Calculated properties

film of α2-Ti3Al (0001) on hexagonal TaS2 (0001) by r2SCAN+rVV10 -> ideal work of separation (W_sep) 3.02 J m-2, d_min (film–substrate) 2.31 angstrom, CPD -1.77 eV
film of β-K2SO4 (010) on β-PbF2 (110) by r2SCAN+rVV10 -> ideal work of separation (W_sep) 0.436 J m-2, d_min (film–substrate) 2.57 angstrom, interface dipole 0.293 eV
film of β′-TaRu (101) on orthorhombic PtGe2 (101) by r2SCAN+rVV10 -> ideal work of separation (W_sep) 3.55 J m-2, d_min (film–substrate) 2.47 angstrom, CPD -0.0293 eV
film of tetragonal GeO2 (100) on tetragonal BaHfN2 (001) by r2SCAN+rVV10 -> ideal work of separation (W_sep) 0.793 J m-2, d_min (film–substrate) 2.91 angstrom, interface dipole 3.36 eV
Cd (0001)/W-terminated WC (0001) stack by r2SCAN+rVV10 -> separation work 2.26 J m-2, work of adhesion (limited to the metal's work of cohesion) 0.919 J m-2, wetting angle 0 deg, equilibrium interface separation d_eq 2.63 angstrom
Pm-3m CsPbBr3(110) on Pmc21 ScAlN2(010) [wurtzite (10-10)] by r2SCAN+rVV10 -> ideal work of separation (W_sep) 1.18 J m-2, d_min (film–substrate) 2.30 angstrom, interface dipole 1.64 eV
I41/amd Sn(100) on P-3m1 Ta2C(01-11) by r2SCAN+rVV10 -> ideal work of separation (W_sep) 2.39 J m-2, d_min (film–substrate) 2.43 angstrom, CPD -0.495 eV
film of hexagonal MnAs (10-10) on mullite-type Bi2Al4O9 (010) by r2SCAN+rVV10 (remark: this method failed a lab check: work of separation) -> ideal work of separation (W_sep) 0.240 J m-2
film of cubic LaAlO3 (110) on cubic HfPdSn (110), lattice match 2 by r2SCAN+rVV10 -> ideal work of separation (W_sep) 2.04 J m-2, d_min (film–substrate) 1.99 angstrom, interface dipole -1.50 eV
film of orthorhombic YBO3 (100) on cubic PbS (100) by r2SCAN+rVV10 -> ideal work of separation (W_sep) 0.878 J m-2, d_min (film–substrate) 2.52 angstrom, interface dipole -0.544 eV
film of hexagonal PtSn (10-10) on 2H-AgAlO2 (10-10) by r2SCAN+rVV10 (remark: this method failed a lab check: work of separation) -> ideal work of separation (W_sep) 0.958 J m-2
Immm Ti3B4(001) on P-6m2 WC(10-11), fit 3 by r2SCAN+rVV10 -> ideal work of separation (W_sep) 4.01 J m-2, d_min (film–substrate) 2.21 angstrom, CPD -0.256 eV
film of cubic LaPd3 (110) on orthorhombic TiSi (110) by r2SCAN+rVV10 -> ideal work of separation (W_sep) 3.51 J m-2, d_min (film–substrate) 2.27 angstrom, CPD -0.169 eV
film of hexagonal V2AlC (0001) on tetragonal CuGaS2 (110) by r2SCAN+rVV10 (remark: this method failed a lab check: work of separation) -> ideal work of separation (W_sep) 3.02 J m-2
Fm-3m Al(100) on I-42d ZnGeAs2(100), fit 2 by r2SCAN+rVV10 (remark: this method failed a lab check: work of separation) -> ideal work of separation (W_sep) 1.24 J m-2
film of tetragonal VNi3 (001) on tetragonal PtS (101) by r2SCAN+rVV10 (remark: this method failed a lab check: work of separation) -> ideal work of separation (W_sep) 3.41 J m-2
film of orthorhombic FeP2 (010) on monoclinic ScAl3N4 (010) [wurtzite (11-20)], lattice match 2 by r2SCAN+rVV10 -> ideal work of separation (W_sep) 1.96 J m-2, d_min (film–substrate) 1.72 angstrom, interface dipole 2.25 eV
In (101)/baddeleyite-type ZrO2 (001) stack by r2SCAN+rVV10 (remark: this method failed a lab check: a work of adhesion's change between two substrates) -> separation work 0.630 J m-2, work of adhesion (limited to the metal's work of cohesion) 0.634 J m-2, wetting angle 76.9 deg
film of cubic RhSi (111) on bct Pa (110) by r2SCAN+rVV10 -> ideal work of separation (W_sep) 4.07 J m-2, d_min (film–substrate) 2.58 angstrom
Fm-3m TiN(100) on R-3m KPrTe2(10-14) by r2SCAN+rVV10 (remark: this method failed a lab check: work of separation) -> ideal work of separation (W_sep) 0.566 J m-2
P2/c MgWO4(010) on Fm-3m PbSe(100) by r2SCAN+rVV10 -> ideal work of separation (W_sep) 0.376 J m-2, d_min (film–substrate) 2.83 angstrom, interface dipole -0.0465 eV
film of orthorhombic Co2Si (001) on rhombohedral YOF (0001), lattice match 2 by r2SCAN+rVV10 (remark: this method failed a lab check: work of separation) -> ideal work of separation (W_sep) 0.468 J m-2
film of orthorhombic K2Se3 (010) on tetragonal XeIF7 (001) by r2SCAN+rVV10 -> ideal work of separation (W_sep) 1.09 J m-2, d_min (film–substrate) 2.52 angstrom, interface dipole -5.07 eV
film of orthorhombic YBO3 (100) on tetragonal CuAlS2 (110) by r2SCAN+rVV10 -> ideal work of separation (W_sep) 1.21 J m-2, d_min (film–substrate) 1.78 angstrom, interface dipole -2.48 eV
P4/mmm MnGa(001) on Fm-3m TaC(100) by r2SCAN+rVV10 -> ideal work of separation (W_sep) 2.70 J m-2, d_min (film–substrate) 2.04 angstrom
film of cubic V3Sn (100) on tetragonal SnO2 (100) by r2SCAN+rVV10 (remark: this method failed a lab check: work of separation) -> ideal work of separation (W_sep) 3.94 J m-2
P3121 Se(10-10) on P63mc ZnO(10-10) by r2SCAN+rVV10 -> ideal work of separation (W_sep) 0.536 J m-2, d_min (film–substrate) 2.64 angstrom, interface dipole -0.846 eV
film of perovskite Ti3AlN (111) on hexagonal TiSe (10-10) by r2SCAN+rVV10 -> ideal work of separation (W_sep) 2.62 J m-2, d_min (film–substrate) 2.45 angstrom, CPD 0.601 eV
film of cubic BP (110) on cubic NaCl (110) by r2SCAN+rVV10 -> ideal work of separation (W_sep) 0.277 J m-2, d_min (film–substrate) 1.98 angstrom, interface dipole 2.17 eV
film of face-centered cubic Ag (100) on tetragonal RbN3 (112) by r2SCAN+rVV10 (remark: this method failed a lab check: work of separation) -> ideal work of separation (W_sep) 0.439 J m-2
film of defect chalcopyrite ZnAl2Se4 (100) on cubic SrTiO3 (100) by r2SCAN+rVV10 -> ideal work of separation (W_sep) 0.283 J m-2, d_min (film–substrate) 3.19 angstrom, interface dipole 0.457 eV
I41md NbP(101) on I-4 ZnIn2Se4(100) by r2SCAN+rVV10 (remark: this method failed a lab check: work of separation) -> ideal work of separation (W_sep) 1.50 J m-2